Crystal & System & Method & Remark & Result \\
\hline
α-cristobalite SiO$_2$(101) surface with 4.9 single silanol groups per nm² & O atom (in C4H10GaO3; bonded to C and O) of the adsorbed product of the step O-GaEt2* + O3 → O-GaEt(CH2CH2-OOOH)* (earlier: GaEt3 binds at O-H and loses Et as C2H6), coverage 0.61 per nm² & r²SCAN+rVV10 & the product may have lower forms & length of the O–C bond 1.44 Å; O-O bond distance 1.44 Å; vertical distance above the highest heavy atom of the adsorbate-free surface 2.8 Å \\
bare Mo(110) & O atom (bonded to C, and to 2 Mo of the surface) of intact adsorbed HCHO, coverage 0.89 per nm² & r²SCAN+rVV10 & - & length of the O–C bond 1.43 Å; d$_{min}$(O_ads–Mo_surf) 2.07 Å; d$_{max}$(O–Mo) to the surface 2.20 Å; vertical distance above the highest heavy atom of the adsorbate-free surface 1.7 Å \\